1. HfSiC2 [R3m], +2.25% uniaxial strain along [0001]: PET-OMAD-S (machine-learned potential) volume 13.2 A^3/atom
2. Rb2TiBr4I2 [C2/m]: HSE06 hybrid DFT volume 37.3 A^3/atom